{"formula": "Sc4MgAg5", "sg": "P4/mmm, no. 123", "xc": "r2SCAN meta-GGA", "electrons per atom (filled shells, Sc 3d)": 1.9, "band centre from the Fermi level (filled shells, Sc 3d) [eV]": -1.78, "electrons per atom (filled shells, Ag 4d)": 9.8, "band centre from the Fermi level (filled shells, Ag 4d) [eV]": -5.35}
{"formula": "Ac3Ga2RhO9", "sg": "P-3m1, no. 164", "xc": "r2SCAN meta-GGA", "distance to the next valence band [eV]": 0.00}
{"formula": "TiPN3", "sg": "C2/c", "xc": "r2SCAN meta-GGA", "electrons per atom (filled shells, Ti 3d)": 2.1, "band centre from the valence band top (filled shells, Ti 3d) [eV]": -3.75, "electrons per atom (filled shells, P 3p)": 1.3, "band centre from the valence band top (filled shells, P 3p) [eV]": -6.54, "electrons per atom (filled shells, N 2p)": 4.3, "band centre from the valence band top (filled shells, N 2p) [eV]": -3.71}
{"formula": "La4Ni4Bi3Sb5", "sg": "P-4m2, no. 115", "xc": "r²SCAN+rVV10", "band centre from the Fermi level (filled shells, Sb 5p) [eV]": -3.08}
{"formula": "CsCeSnSe4", "sg": "P21/m, no. 11", "xc": "r²SCAN+rVV10", "formation energy [eV/atom]": -1.36}
{"formula": "K4HBrCl2", "sg": "P2/m, no. 10", "xc": "r²SCAN+rVV10", "electrons per atom (filled shells, Cl 3p)": 5.8, "band centre from the valence band top (filled shells, Cl 3p) [eV]": -2.55}
{"formula": "Mg4ZnTa3N8", "sg": "R-3m, no. 166", "xc": "r2SCAN meta-GGA", "plasma frequency [eV]": 3.23, "rms Fermi velocity [×10⁵ m/s]": 5.05, "resistivity times mean free path [×10⁻¹⁶ Ω m²]": 24.3, "lowest plasma frequency [eV]": 2.57, "highest plasma frequency [eV]": 3.52, "resistivity times mean free path along best axis [×10⁻¹⁶ Ω m²]": 21.4}
{"formula": "Ca4FeN4", "sg": "Ibca, no. 73", "xc": "r2SCAN meta-GGA", "energy above hull [meV/atom]": 0.0, "cohesive energy [eV/atom]": 4.49, "density [g/cm³]": 3.43}
{"formula": "Li4Mn3HfS8", "sg": "R-3m, no. 166", "xc": "r2SCAN meta-GGA", "states at Fermi level with spin-orbit coupling [per eV per atom]": 0.32, "cohesive energy with spin-orbit coupling [eV/atom]": 4.19}
{"formula": "RbK3Pa2Se6", "sg": "C2/m, no. 12", "xc": "r²SCAN+rVV10", "energy above hull [meV/atom]": 49, "cohesive energy [eV/atom]": 4.40, "density [g/cm³]": 4.92, "formation energy with spin-orbit coupling [eV/atom]": -1.604}
{"formula": "WRuB", "sg": "C2/m, no. 12", "xc": "r2SCAN meta-GGA", "elastic constant (C44) [GPa]": 163, "elastic constant (C55) [GPa]": 152, "elastic constant (C66) [GPa]": 210, "elastic constant (C15) [GPa]": 27.8, "elastic constant (C25) [GPa]": 18.9, "elastic constant (C35) [GPa]": -62.6}
{"formula": "Rh2CrGa", "sg": "I4/mmm, no. 139", "xc": "r2SCAN meta-GGA", "log moment slope with log volume": 1.06, "hydrostatic bulk modulus [GPa]": 206}